Calculated properties

HSE06 predicts that CsNiF3 [Pm-3m] (remark: not the ground state) has a net magnetic moment of 0.40 μB per atom. As measured, CsNiF3 (phase not stated) has a saturation moment per atom of 0.12 μB (4.2 K, not the form ordering near 2.7 K). PBEsol gives Ba6GeO2Si [I-42m, #121] (-3% uniaxial strain along [110]) a volume of 29.1 Å³ per atom. RPA@r2SCAN gives ZrTe [Fm-3m] an energy relative to the P-6m2 structure of 409.9 meV/atom. PBEsol predicts that HInO3S [P-1, #2] has a computed band gap of 1.85 eV.